Formula & Space group & Case & expt. & Method & Remark & Result \\
\hline
BiH3 & Ama2 & - & - & sX-LDA & - & theoretical lowest direct bandgap 3.185 eV \\
HfZr$_{3}$Se$_{12}$ & Cm, no. 8 & +3% uniaxial deformation along [010], cell otherwise fixed & - & r2SCAN+D3(BJ) & - & theoretical lowest direct bandgap 1.083 eV \\
Bi2GeN2O2 & P-3m1 & - & - & SCAN & - & theoretical lowest direct bandgap 1.205 eV \\
ScOF & R-3m & - & - & TASK & - & theoretical lowest direct bandgap 5.666 eV \\
SnGeO$_{4}$ & I$\bar{4}$m2, no. 119 & - & - & GW (G0W0 from PBE) & - & theoretical lowest direct bandgap 3.981 eV \\
C$_{20}$H$_{24}$N$_{4}$O$_{10}$ & P$\bar{1}$, no. 2 & 1.5 GPa & - & GW (G0W0 from r2SCAN) & - & theoretical lowest direct bandgap 4.172 eV \\
InAlP$_{2}$ & P3m1, no. 156 & - & Al0.5In0.5P (alloy, F-43m): smallest direct gap 2.61 eV (film, 6e+17 carriers per cm³, p-type cladding layer in laser structure, photoreflectance) & HSE06@PBE & - & theoretical lowest direct bandgap 2.155 eV \\
C$_{6}$H$_{4}$F$_{8}$N$_{2}$O$_{6}$ & P$\bar{1}$, no. 2 & - & - & HSE06+D3 & - & theoretical lowest direct bandgap 6.430 eV \\
lithium tantalate & R$\bar{3}$c, no. 167 & - & LiTaO3 (R3c): smallest direct gap 4.9 eV (298 K) & DFT (PBEsol) & - & theoretical lowest direct bandgap 3.328 eV \\
Hf2N2Se & P63/mmc & - & - & r2SCAN meta-GGA & - & theoretical lowest direct bandgap 2.193 eV \\
FeSeO & P2$_{1}$/c, no. 14 & 15 GPa & - & DFT (PBEsol) & - & theoretical lowest direct bandgap 0.705 eV \\
ZrGeTe$_{4}$ & Cmc2$_{1}$, no. 36 & 1.5 GPa & - & HSE06 hybrid DFT & - & theoretical lowest direct bandgap 0.721 eV \\
SrSbS4 & P-1 & - & - & r2SCAN meta-GGA & - & theoretical lowest direct bandgap 1.223 eV \\
Sb$_{2}$AsS$_{2}$ & C2/m, no. 12 & - & - & OFR2 & - & theoretical lowest direct bandgap 0.472 eV \\
Mg$_{2}$AgF$_{5}$ & Cmcm, no. 63 & +2% biaxial strain in (001), no Poisson relaxation & - & HISS+SOC & - & theoretical lowest direct bandgap 5.288 eV; strain energy per atom 5.346 meV per atom; average in-plane stress (tensile positive) 3.260 GPa \\
AgAlO2 & Pna21 & +1% biaxial strain in the (001) plane & - & DD-PBE0 & - & theoretical lowest direct bandgap 3.139 eV; median of the optical transition energies 10.60 eV \\
Ca$_{2}$SrAl$_{2}$As$_{4}$ & C2/m, no. 12 & - & - & HSE06 hybrid DFT & doubtful & theoretical lowest direct bandgap 0.658 eV \\
BaAsO$_{3}$ & Fm$\bar{3}$m, no. 225 & - & - & LAK & - & theoretical lowest direct bandgap 2.171 eV \\
CsBe$_{4}$As$_{3}$ & P4/mmm, no. 123 & -1.5% [001] uniaxial strain & - & HSE06 hybrid DFT & - & theoretical lowest direct bandgap 1.332 eV; hole eff. mass (directional harmonic avg.) 0.270 mₑ; strain energy per atom 0.957 meV per atom; uniaxial stress (tension positive) -1.079 GPa \\
sodium phosphide & Pm$\bar{3}$m, no. 221 & - & - & HSE06 hybrid DFT & - & theoretical lowest direct bandgap 1.110 eV; hole eff. mass (directional harmonic avg.) 1.324 mₑ; G$_{VRH}$ 6.98 GPa; Hill Young's modulus E$_{H}$ 18.04 GPa; elastic tensor component C$_{11}$ 42.10 GPa; elastic tensor component C$_{12}$ 0.70 GPa \\
C$_{6}$H$_{2}$B$_{2}$Cl$_{2}$O$_{4}$ & P$\bar{1}$, no. 2 & 2 GPa & - & DFT-LDA & - & theoretical lowest direct bandgap 3.390 eV \\
Mg$_{2}$CdZn$_{2}$Se$_{5}$ & I$\bar{4}$m2, no. 119 & +3.6% uniaxial deformation along [100], cell otherwise fixed & - & r2SCANh & - & theoretical lowest direct bandgap 2.440 eV \\
carbon disulfide & Pbcn, no. 60 & - & - & DD-PBE0 & - & theoretical lowest direct bandgap 5.636 eV \\
Zr$_{2}$N$_{2}$O & I4/mmm, no. 139 & +3% biaxial strain in (100), no Poisson relaxation & - & DSH & - & theoretical lowest direct bandgap 3.614 eV \\